Simulation summary

Q: What does HISS give for ZrTiAs$_{2}$Te$_{2}$ [No. 44]?
A: The electronic DOS in a window of about ±0.2 eV centered on the Fermi energy is 0.074 states/eV per atom.

Task: estimate the r2SCAN result for the neutral Sb self-interstitial (Sb$_\text{i}$) in La$_{10}$In$_{3}$Sb$_{3}$ [No. 189] (supercell of 32 atoms).
Answer: electronic DOS in a window of about ±0.4 eV centered on the Fermi energy 1.014 states/eV per atom

Q: What does HSE06 give for Mg substituting for In (Mg$_\text{In}$) (site 3 of 5) in In$_{5}$Al$_{2}$P$_{7}$ [No. 1] (substituted fraction x = 1/10)?
A: The calculated largest E$_{g}$ near the Fermi energy is 1.937 eV and the calculated E$_{gap}$ (HOMO-LUMO) is 0.000 eV.

Task: estimate the LDA (VWN) result for LuScCl$_{4}$Br$_{2}$ [No. 5].
Answer: calculated E$_{g}$ 3.27 eV